Calculated properties

NaAg2BiBr3Cl3 (P1)
functional: rVV10
remark: doubtful: it includes the strain energy of another functional's geometry
energy of mixing from NaAg2BiBr6 and NaAg2BiCl6 in the R3 structure: 3.037 meV/atom

tetragonal BaAuGa2Si (I4mm, No. 107)
functional: HSEsol
calculated band gap: 0.00 eV

tetragonal Ta7Pt (I4/mmm, No. 139), under uniaxial strain of -1.5% in the [100] direction, other dimensions fixed
functional: r2SCAN
lowest optical phonon at the zone centre (negative if imaginary): 103.2 cm⁻¹

cubic Sr2Pb (Fm-3m, No. 225)
functional: PET-OMat-S (machine-learned potential)
bulk modulus: 21 GPa

hexagonal CaAg3Zn2 (P6/mmm, No. 191)
functional: PET-OMat-S (machine-learned potential)
volume: 20.2 Å³/atom

rock-salt GaP
functional: PBEsol
density of states within about 0.2 eV of the Fermi level: 0.522 states/eV per atom
mean Fermi velocity: 8.331 10⁵ m/s

tetragonal PdPt3Zn4 (P4/mmm, No. 123)
functional: N12
remark: without LO-TO splitting
top optical phonon: 216 cm-1

trigonal Cs2LiInCl6 (P-3m1, No. 164), under uniaxial strain of +0.75% in the [1-100] direction
functional: HSE06
mean transverse strain: -0.177 %

rhombohedral K3Cu3As2 (R-3m, No. 166), at the lattice parameters of K3Cu3P2
functional: B3LYP
calculated smallest direct gap: 2.539 eV

delafossite ScCuO2 (R-3m, No. 166)
functional: PBEsol
static permittivity: 13.6

Sc3C (P63/mcm)
functional: PBEsol
elastic constant C33: 165.2 GPa
elastic constant C44: 21.79 GPa
Poisson's ratio (Hill average): 0.259
longitudinal speed of sound in a polycrystal: 5.713 km/s
transverse speed of sound in a polycrystal: 3.257 km/s
elastic Debye temperature: 397.8 K

orthorhombic MgZrCo (Cmcm, No. 63), at 9 GPa
functional: PBEsol
lowest optical phonon at the zone centre (negative if imaginary): 102.2 cm⁻¹